Computed values

| Formula | Space group | Case | Functional | Remark | Result |
|---|---|---|---|---|---|
| CHfNTi(110) | P4/mmm, #123 | 9.0 Å film | PBE | - | surface energy γ 1.30 J/m^2 |
| GaLi2PTe | P4/mmm, #123 | - | PBE | - | volume 20.5 Å³/atom |
| 4H-zinc sulfide(11-20) | P63mc, #186 | 9.6 Å film | MACE-MPA-0 (machine-learned potential) | - | surface energy γ 0.42 J/m^2 |
| alpha-PtTi | - | neutral missing Pt atom, 32-atom cell, Ti-rich | r2SCAN | - | formation energy E_f 1.29 eV |
| intermetallic CoNiCu(110) | I4mm, #107 | 5.2 Å film | PBEsol | - | surface energy γ 2.51 J/m^2 |
| Pb2SeS | P4/mmm | - | HSE06 | doubtful: it includes the strain energy of another functional's geometry | energy of mixing ΔE_mix (reference states: PbS and PbSe, both in space group Fm-3m) 11.68 meV per atom |
| rubidium silver fluoride (RbAgF3) | Pm-3m, #221 | neutral missing Ag atom, 35-atom cell, from the pure elements | PBEsol | doubtful: it includes the strain energy of another functional's geometry | formation energy E_f 1.89 eV |
| gallium arsenide | I-4m2, #119 | neutral interstitial Ga, under -3% of biaxial strain in the (001) plane, 32-atom cell, As-rich | PBEsol | - | formation energy E_f 3.47 eV |